{"compound": "InP (indium phosphide)", "system": "Mg_In–Sn_In complex, charge 0, atom: Sn with 4 P at 2.50 to 2.53 Å, part of the defect", "method": "HSE06 ΔSCF on r²SCAN geometries", "remark": "such values missed their lab check, which had only other elements; one k-point can split like atoms by about 0.3 eV", "core-level Sn 3d binding-energy shift (relative to Sn on In's site at charge +1) [eV]": -0.28}
{"compound": "amorphous In-Ga-Zn oxide (In:Ga:Zn = 1:4:1)", "system": "O atom (bonded to 3 Ga and 1 Zn; 2.83 Å from the defect) at an O vacancy holding one H (charge -1; as H on metal; the missing O was bonded to 1 In, 1 Ga and 1 Zn; nearest metals Zn at 2.2 Å, Ga at 2.2 Å, In at 2.5 Å, Ga at 2.8 Å and Zn at 3.1 Å)", "method": "LAK on r²SCAN geometries", "remark": "such values missed their lab check; a learned potential made the glass; it may ionize in a larger cell; metals trap two of the electrons, and in HSE06 such forms are almost never as stable as charge +1; the sign means little, as η is near 1", "quadrupole coupling C_Q of ¹⁷O [MHz]": 2.86}
{"compound": "hydroxylated bixbyite In2O3(111), with 3.4 bridging OH per nm²", "system": "surface In atom (bonded to 5 O; 1.3 Å below the adsorbate-free surface's top heavy atom) beside the adsorbed product of the step O-H* + ZrCp(NMe2)3 → O-Zr(C5H5)(NMe2)2* + HNMe2, coverage 0.56 per nm²", "method": "r²SCAN on r²SCAN+rVV10 geometries", "remark": "the product may have lower forms", "Bader charge of In (ground state) [e]": 1.88, "Bader charge of In (with the core hole, counting its charge) [e]": 2.27}
{"compound": "rutile germanium dioxide", "space_group": "P42/mnm, #136", "system": "Ga_Ge–Sb_Ge complex, charge 0, atom: Sb with 6 O at 1.93 to 1.97 Å, part of the defect", "method": "HSE06 ΔSCF on r²SCAN geometries", "remark": "such values missed their lab check, which had only other elements", "core-level Sb 3d binding-energy shift (relative to Sb on Ge's site at charge +1) [eV]": -0.47}
{"compound": "Si dangling bond (backed by three O) with B in place of the Si near the interface of SiO2 on Si(001) (model 2)", "system": "2.6 Å from interface 1 on the amorphous SiO2 side", "method": "HSE06", "remark": "one site in one model", "net spin moment (charge state 0) [μB]": 0.00, "length of the B atom's shortest bond, to O (charge state 0) [Å]": 1.354, "intrinsic atomic orbital (IAO) charge of the B atom (charge state 0) [e]": 0.70}
{"compound": "MoO2F2 + BCl3 → MoO2ClF + BCl2F (gas-phase ligand exchange)", "method": "transition-state theory with Eckart tunneling on PW6B95-D3(BJ)//ωB97X-D3(BJ)", "remark": "not checked against measurements", "log10 of the rate constant in cm³ molecule⁻¹ s⁻¹ (100 °C, high-pressure limit)": -16.8, "log10 of the rate constant in cm³ molecule⁻¹ s⁻¹ (200 °C, high-pressure limit)": -16.3, "log10 of the rate constant in cm³ molecule⁻¹ s⁻¹ (300 °C, high-pressure limit)": -15.9, "log10 of the rate constant in cm³ molecule⁻¹ s⁻¹ (400 °C, high-pressure limit)": -15.7}
{"compound": "thermal (non-plasma) ALD of TiSi2 on the Si/Ti-terminated C54-TiSi2(131) surface (lattice axes a < b < c), Ti(CH3)Cl3 first, then SiH3N(CH3)2", "system": "doses: 10 Pa for 2 s then 100 Pa for 10 s, with 5 s purges", "method": "a mean-field microkinetic model on optB88-vdW//rev-vdW-DF2 (worse than guessing on published processes)", "remark": "this model missed its lab check; growth from the precursor alone may be false; the model has no sink for the precursor's carbon, so any that stays limits growth; saturation is unsure, as dense layers rebuild the surface; no growth of TiSi2, with solid SiC favoured; that may be false, as this functional puts deposition too far uphill", "net Si growth per cycle (100 °C) [atoms/nm²]": 0.00, "net Ti growth per cycle (100 °C) [atoms/nm²]": 0.00}
{"compound": "A-type lanthanum oxide", "system": "Cu_La defect, total magnetic moment 2 μB for q = +2 and 1 μB for q = +1", "method": "r2SCAN", "remark": "it has rearranged away from the named sites; the same atoms are lower as another defect; one charge would lose its carrier to a band; from an extrapolated curve; such values missed their lab check", "relaxation energy (charge +2, from the geometry of charge +1) [eV]": 0.45, "Huang Rhys factor (charge +2, from the geometry of charge +1)": 14}
{"compound": "GaN (gallium nitride)", "system": "As_N–Fe_Ga complex, charge +1, spin 2, about C3v symmetry, nucleus: Ga with 3 N at 1.92 to 1.93 Å and 1 As at 2.32 Å, 3.83 Å from the atom with the most spin, mean of 3 alike", "method": "HSE06", "remark": "may be spin-contaminated", "quadrupole coupling eQVzz/h of ⁶⁹Ga [MHz]": 22.3, "field-gradient asymmetry η": 0.43, "net spin on the atom (in its Voronoi cell) [electrons]": 0.005, "net s spin on the atom (in its PAW sphere) [electrons]": 0.002, "net p spin on the atom (in its PAW sphere) [electrons]": 0.005, "net d spin on the atom (in its PAW sphere) [electrons]": -0.001}
{"compound": "MgO (magnesium oxide)", "system": "Ti_Mg–V_O complex, charge 0, spin 1, about C4v symmetry", "method": "DD-PBE0 on HSE06 geometries", "net spin on all the Mg atoms [electrons]": 0.12, "net spin on all the O atoms [electrons]": 0.20, "net spin on all the Ti atoms [electrons]": 1.68}
{"compound": "zincblende Si0.5Ge0.5", "system": "Co_Si defect, an ordered alloy, charge 0, spin 1/2, about C3v symmetry, nucleus: Co with 4 Ge at 2.35 to 2.40 Å, part of the defect and with the most spin", "method": "r²SCAN on HSE06 geometries", "remark": "not checked against measurements; may be spin-contaminated", "quadrupole coupling eQVzz/h of ⁵⁹Co [MHz]": -53.7}
{"compound": "hydroxylated monoclinic HfO2 (001) facet with 7.6 μ-OH groups per nm²", "system": "F atom (in ClF2; bonded to Cl) of reacted ClF3 (split into ClF2 (on Hf and O) and F (on Hf)), surface concentration Γ = 0.95 nm⁻²", "method": "r²SCAN on r²SCAN+rVV10 geometries", "remark": "other products may be lower", "Bader charge of F (ground state) [e]": -0.44}